Calculated properties

## bare Mo(110), reaction Mo(C6H6)2 → C12H11Mo* + H* (by C-H scission) at a full inhibitor layer of aniline (bound by aniline → C6H6N* + ½ H2; 2.6 per nm²), 1.54 nm² cell
optB88-vdW//r2SCAN+rVV10 results
remark: not checked against measurements; a structure isn't fully relaxed; the inhibitors move aside, over an unknown barrier
reaction energy from the separated reactants to the adsorbed products: 0.85 eV

## clean (0001) facet of Ru, reaction AlMe2(OiPr) → AlMe(OiPr)* + Me* (AlMe2(OiPr) = isopropoxodimethylaluminium) at a full inhibitor layer of acetic acid (bound by AcOH → C2H3O2* + ½ H2; 7.6 per nm²), less one molecule per cell,, supercell area of 1.57 nm²
rev-vdW-DF2//r2SCAN+rVV10 results
remark: not checked against measurements
reaction energy from the separated reactants to the adsorbed products: -1.46 eV

## amorphous SiO2 with 4.1 OH/nm², reaction O-H* + O-SiH2(NEt2)* → (O)2SiH2* + HNEt2 (later ligand exchange; following O-H* + SiH2(NEt2)2 → O-SiH2(NEt2)* + HNEt2; the grafted Si is bonded to one O of the surface), surface supercell of 1.45 nm²
rev-vdW-DF2//r2SCAN+rVV10 results
remark: not checked against measurements; one patch of a glass that a learned potential made
reaction energy to separated products at the most favorable site found: 0.14 eV

## H-covered Si(110) surface, apart from the reacting sites, reaction SnCl4(g) → SnCl3* + Cl* (dissociative adsorption) at two top atoms that surface each other across a trough (bare Si and bare Si), surface supercell of 1.25 nm²
r2SCAN+rVV10 results
remark: not checked against measurements
reaction energy relative to the separated reactants: -3.12 eV